Task: estimate the r2SCAN+rVV10 result for LaZnInSe<sub>3</sub> (Cmcm).
Answer: d<sub>NN</sub>(Zn–Se) 2.44 Å, d<sub>NN</sub>(La–Se) 2.99 Å and d<sub>NN</sub>(In–Se) 3.30 Å

Q: What does r2SCAN meta-GGA give for Ti<sub>6</sub>AuIn (Pm-3)?
A: The minimum Ti–Ti interatomic distance is 2.52 Å, the d<sub>NN</sub>(Ti–Au) is 2.87 Å and the d<sub>NN</sub>(Ti–In) is 2.90 Å.

Task: estimate the r2SCAN meta-GGA result for LiPtBe<sub>4</sub> (F-43m).
Answer: minimum Be–Be interatomic distance 2.15 Å, d<sub>NN</sub>(Li–Be) 2.53 Å and d<sub>NN</sub>(Pt–Be) 2.53 Å

Q: What does r2SCAN meta-GGA give for Zn<sub>5</sub>Ga<sub>4</sub> (I4/mmm)?
A: The minimum Ga–Ga interatomic distance is 2.53 Å and the minimum Zn–Zn interatomic distance is 2.53 Å.

Task: estimate the r2SCAN+rVV10 result for SrCu<sub>2</sub>GeSe<sub>4</sub> (Pmn2<sub>1</sub>).
Answer: d<sub>NN</sub>(Ge–Se) 2.35 Å, d<sub>NN</sub>(Cu–Se) 2.42 Å and d<sub>NN</sub>(Sr–Se) 2.98 Å

Q: What does r2SCAN+rVV10 give for La<sub>2</sub>MgN (Imma)?
A: The d<sub>NN</sub>(La–N) is 2.28 Å and the minimum Mg–Mg interatomic distance is 3.02 Å.

Task: estimate the r2SCAN meta-GGA result for LaTiGe<sub>3</sub> (P6<sub>3</sub>/mmc).
Answer: minimum Ge–Ge interatomic distance 2.56 Å, d<sub>NN</sub>(Ti–Ge) 2.62 Å and d<sub>NN</sub>(La–Ge) 3.17 Å

Q: What does r2SCAN+U give for CsCuF<sub>3</sub> (I4/mcm)?
A: The d<sub>NN</sub>(Cu–F) is 1.86 Å and the d<sub>NN</sub>(Cs–F) is 3.03 Å.

Q: What does r2SCAN meta-GGA give for GdYbS<sub>3</sub> (Cmcm)?
A: The d<sub>NN</sub>(Yb–S) is 2.63 Å and the d<sub>NN</sub>(Gd–S) is 2.73 Å.

Q: What does r2SCAN+rVV10 give for CaCuBi (F-43m)?
A: The d<sub>NN</sub>(Ca–Cu) is 2.86 Å and the d<sub>NN</sub>(Cu–Bi) is 2.86 Å.

Task: estimate the r2SCAN meta-GGA result for Hf3Ga5 (Cmcm).
Answer: minimum Ga–Ga interatomic distance 2.57 Å and d<sub>NN</sub>(Hf–Ga) 2.68 Å

Task: estimate the r2SCAN+rVV10 result for triclinic CsYSn2Cl8 (P-1, triclinic).
Answer: d<sub>NN</sub>(Sn–Cl) 2.50 Å, d<sub>NN</sub>(Y–Cl) 2.60 Å and d<sub>NN</sub>(Cs–Cl) 3.35 Å

Task: estimate the r2SCAN+U result for quadruple perovskite NaCu<sub>3</sub>Ru<sub>4</sub>O<sub>12</sub>.
Answer: d<sub>NN</sub>(Cu–O) 1.92 Å, d<sub>NN</sub>(Ru–O) 1.98 Å and d<sub>NN</sub>(Na–O) 2.64 Å

Task: estimate the r2SCAN meta-GGA result for kotoite-type magnesium orthoborate.
Answer: d<sub>NN</sub>(B–O) 1.37 Å and d<sub>NN</sub>(Mg–O) 2.05 Å

Q: What does r2SCAN meta-GGA give for CeNp<sub>5</sub>P<sub>6</sub> (C2/m)?
A: The d<sub>NN</sub>(Np–P) is 2.87 Å and the d<sub>NN</sub>(Ce–P) is 2.93 Å.

Q: What does r2SCAN meta-GGA give for Ba2RhTaO6 (P63/mmc)?
A: The d<sub>NN</sub>(Ta–O) is 1.94 Å, the d<sub>NN</sub>(Rh–O) is 2.03 Å and the d<sub>NN</sub>(Ba–O) is 2.78 Å.

Q: What does r2SCAN+rVV10 give for C<sub>4</sub>H<sub>10</sub>BN<sub>3</sub> (P2<sub>1</sub>/c)?
A: The d<sub>NN</sub>(C–H) is 1.08 Å, the d<sub>NN</sub>(H–B) is 1.21 Å and the d<sub>NN</sub>(C–N) is 1.30 Å.

Q: What does r2SCAN meta-GGA give for AgAuF<sub>3</sub> (Pmmn)?
A: The d<sub>NN</sub>(Au–F) is 2.00 Å and the d<sub>NN</sub>(Ag–F) is 2.45 Å.

Q: What does r2SCAN meta-GGA give for MgPd<sub>4</sub>Te (Amm2)?
A: The d<sub>NN</sub>(Pd–Te) is 2.72 Å and the d<sub>NN</sub>(Mg–Pd) is 2.73 Å.

Q: What does r2SCAN meta-GGA give for NaNbF<sub>5</sub> (C2/c)?
A: The d<sub>NN</sub>(Nb–F) is 1.91 Å and the d<sub>NN</sub>(Na–F) is 2.25 Å.

Task: estimate the r2SCAN meta-GGA result for MnNi<sub>7</sub>As<sub>2</sub>Te<sub>2</sub> (I4/mmm).
Answer: d<sub>NN</sub>(Ni–As) 2.30 Å, d<sub>NN</sub>(Mn–Ni) 2.53 Å, minimum Ni–Ni interatomic distance 2.53 Å and d<sub>NN</sub>(Ni–Te) 2.58 Å

Q: What does r2SCAN meta-GGA give for Fr<sub>2</sub>Hf(BO<sub>3</sub>)<sub>2</sub> (R-3m)?
A: The d<sub>NN</sub>(B–O) is 1.38 Å, the d<sub>NN</sub>(Hf–O) is 2.08 Å and the d<sub>NN</sub>(Fr–O) is 3.05 Å.

Task: estimate the r2SCAN meta-GGA result for HfAu<sub>3</sub> (Pmmn).
Answer: minimum Au–Au interatomic distance 2.85 Å and d<sub>NN</sub>(Hf–Au) 2.87 Å

Task: estimate the r2SCAN meta-GGA result for SmMo<sub>2</sub>SbO<sub>9</sub> (C2/c).
Answer: d<sub>NN</sub>(Mo–O) 1.74 Å, d<sub>NN</sub>(Sb–O) 1.99 Å and d<sub>NN</sub>(Sm–O) 2.36 Å

Task: estimate the r2SCAN meta-GGA result for LaTiSi3 (P63/mmc).
Answer: minimum Si–Si interatomic distance 2.42 Å, d<sub>NN</sub>(Ti–Si) 2.61 Å and d<sub>NN</sub>(La–Si) 3.10 Å

Q: What does r2SCAN meta-GGA give for La<sub>2</sub>MgInN (P4/mmm)?
A: The d<sub>NN</sub>(Mg–N) is 2.26 Å, the d<sub>NN</sub>(La–N) is 2.58 Å and the d<sub>NN</sub>(La–In) is 3.43 Å.

Q: What does r2SCAN meta-GGA give for Na<sub>4</sub>HoSc<sub>3</sub>Se<sub>8</sub> (R-3m)?
A: The d<sub>NN</sub>(Sc–Se) is 2.74 Å, the d<sub>NN</sub>(Ho–Se) is 2.82 Å and the d<sub>NN</sub>(Na–Se) is 2.93 Å.

Task: estimate the r2SCAN meta-GGA result for LaYAu (P4/nmm).
Answer: d<sub>NN</sub>(La–Au) 2.91 Å and d<sub>NN</sub>(Y–Au) 2.94 Å

Q: What does r2SCAN meta-GGA give for Li<sub>2</sub>TlLaO<sub>4</sub> (I-42m)?
A: The d<sub>NN</sub>(Li–O) is 2.01 Å, the d<sub>NN</sub>(Tl–O) is 2.16 Å and the d<sub>NN</sub>(La–O) is 2.38 Å.

Q: What does r2SCAN meta-GGA give for Cu<sub>2</sub>TiF<sub>8</sub> (C2/m)?
A: The d<sub>NN</sub>(Cu–F) is 1.85 Å and the d<sub>NN</sub>(Ti–F) is 1.87 Å.

Task: estimate the r2SCAN meta-GGA result for Pr6N3S4Br (Pnma).
Answer: d<sub>NN</sub>(Pr–N) 2.22 Å, d<sub>NN</sub>(Pr–S) 2.81 Å and d<sub>NN</sub>(Pr–Br) 3.15 Å

Task: estimate the r2SCAN meta-GGA result for Sr6Ag2N (P21/c).
Answer: d<sub>NN</sub>(Sr–N) 2.59 Å and d<sub>NN</sub>(Sr–Ag) 3.23 Å